DFT results

rev-vdW-DF2 run on Rh3Ru (#194), (0001) slab, 4.3-Å-thick slab finished: work function = 5.53 eV
LDA run on MgY2Cu2 (P4/mbm), (100) surface, 7.6 Å film finished: work function = 2.85 eV
HSE12s run on Al3RhRu2 (#164), (10-10) slab, 14.6-Å-thick slab finished: work function = 4.43 eV
LDA run on Bi2Sb2Se3Te3, neutral Bi_Te (3-fold site) in a sheet, simulation box of 20 atoms (remark: doubtful) finished: work function = 5.07 eV
r2SCAN run on Ag2Au4Pd5 (#2), (010) slab, 14.5-Å-thick slab finished: work function = 4.98 eV
vdW-DF3-opt1 run on AgLa2Si, film with its surfaces parallel to the (010) planes, approximately 9 Å thick, indexed in the ordered unit cell, with Cu on the outermost Ag sites finished: work function = 3.06 eV
PBEsol run on Ni2Si (#225), (111) slab, 9.1-Å-thick slab finished: work function = 4.69 eV [observed: Ni2Si (Pnma): work function = 4.79 eV (polycrystal)]
rVV10 run on W2N3 (P63/mmc), sheet, 2 layers finished: work function = 7.08 eV
r2SCAN run on Ir4Rh5Ni (P4/mmm), (110) surface, 5.7 Å film finished: work function = 5.13 eV
MS1 run on Cu2Ti, film with its surfaces parallel to the (10-10) planes, thickness ≈ 7 Å finished: work function = 4.78 eV
vdW-DF3-opt1 run on RhCaSb2 (#129), (100) slab, 4.3-Å-thick slab finished: work function = 4.60 eV
PBEsol run on AlInV4C2 (#187), (11-20) slab, 4.4-Å-thick slab finished: work function = 4.23 eV